| compound | symmetry | case | functional | remark | result | experimental value |
|---|---|---|---|---|---|---|
| RbIn5S8 | C2/m | - | r2SCAN+SOC | - | calculated maximum bandgap in the neighbourhood of the Fermi energy 1.926 eV; calculated energy of the lowest unoccupied state relative to the highest occupied state 1.926 eV | - |
| monoclinic sodium gallium iodide Na$_2$GaI$_3$ | C2/m | Se substituting for I (Se$_{\mathrm{I}}$) (site 1 of 2), 1 in 15 | r²SCAN | - | calculated maximum bandgap in the neighbourhood of the Fermi energy 2.226 eV; calculated energy of the lowest unoccupied state relative to the highest occupied state 0.428 eV | - |
| tetragonal cadmium zinc tin selenide CdZnSnSe$_4$ | I$\bar{4}$ | - | r²SCAN | - | calculated maximum bandgap in the neighbourhood of the Fermi energy 1.334 eV; calculated energy of the lowest unoccupied state relative to the highest occupied state 1.334 eV | - |
| rhombohedral potassium silver antimonide K$_3$Ag$_3$Sb$_2$ | R$\bar{3}$m | Se substituting for Sb (Se$_{\mathrm{Sb}}$), 1 in 8 | r2SCAN+rVV10 | - | calculated maximum bandgap in the neighbourhood of the Fermi energy 1.342 eV; calculated energy of the lowest unoccupied state relative to the highest occupied state 0.000 eV | - |
| Cd8Se3Te5 | Cm | - | TASK | - | calculated maximum bandgap in the neighbourhood of the Fermi energy 1.789 eV; calculated energy of the lowest unoccupied state relative to the highest occupied state 1.789 eV | - |
| monoclinic barium zinc oxide Ba$_2$ZnO$_3$ | C2/c | Lu substituting for Ba (Lu$_{\mathrm{Ba}}$) (site 1 of 2), 1 in 8 | HSE | doubtful: the k-mesh, or the interpolation on it, may be too coarse | calculated maximum bandgap in the neighbourhood of the Fermi energy 3.580 eV | - |
| stannite Cu2HgSiTe4 | I-42m | Zn substituting for Cu, 1 in 8 | HSE | - | calculated maximum bandgap in the neighbourhood of the Fermi energy 0.712 eV; calculated energy of the lowest unoccupied state relative to the highest occupied state 0.000 eV | - |
| monoclinic Ge1 K1 La1 S4 | P2$_1$ | neutral Ge antisite on the S site (Ge$_{\mathrm{S}}$) (site 3 of 4), 28-atom cell | r2SCANh | - | calculated maximum bandgap in the neighbourhood of the Fermi energy 1.003 eV; calculated energy of the lowest unoccupied state relative to the highest occupied state 0.954 eV | undoped Ge1 K1 La1 S4 (monoclinic, P21): band gap = 3.4 eV |
| monoclinic ordered Mg$_{1.5}$Cd$_{0.5}$SnO$_3$ | Pm | neutral native Mg interstitial (Mg$_{\mathrm{i}}$), 24-atom cell | HSE06+D3 | - | calculated maximum bandgap in the neighbourhood of the Fermi energy 1.006 eV; calculated energy of the lowest unoccupied state relative to the highest occupied state 1.006 eV | - |
| tetragonal cesium gold hydride CsAuH$_3$ | I4/mmm | Sr substituting for Cs (Sr$_{\mathrm{Cs}}$), 1 in 6 | HSE | - | calculated maximum bandgap in the neighbourhood of the Fermi energy 2.460 eV; calculated energy of the lowest unoccupied state relative to the highest occupied state 0.000 eV | - |
| tetragonal Cl5 Cs2 O1 Ta1 | I4mm | neutral Cl vacancy defect (Vac$_{\mathrm{Cl}}$) (site 2 of 2), 36-atom cell | r²SCAN | - | calculated maximum bandgap in the neighbourhood of the Fermi energy 3.161 eV; calculated energy of the lowest unoccupied state relative to the highest occupied state 0.000 eV | - |
| trigonal Ba1 Bi1 Mg2 Sb1 | P3m1 | - | DD-RSH-CAM | - | calculated maximum bandgap in the neighbourhood of the Fermi energy 1.287 eV; calculated energy of the lowest unoccupied state relative to the highest occupied state 1.287 eV | - |